{"compound": "ordered CdTe₀.₇₅S₀.₂₅", "space_group": "Pmm2", "method": "derived from HSE06, and from the study of doping limits (r²SCAN+rVV10, against HSE06's band edges)", "energy difference between the n-type and p-type doping limits [eV]": 2.06}